First-principles data

Calculations on HfB in Fm-3m (on the lattice of HfC) with PBEsol yield a mean nearest-neighbor separation of 2.302 Å and a ⟨d⟩ from the B site to its 6 NNs of 2.302 Å.
With PBE, we obtain for CaCdF4 in R-3m (on the lattice of PbCdF4) a mean nearest-neighbor separation of 2.458 Å and a ⟨d⟩ from the Ca site to its 8 NNs of 2.492 Å.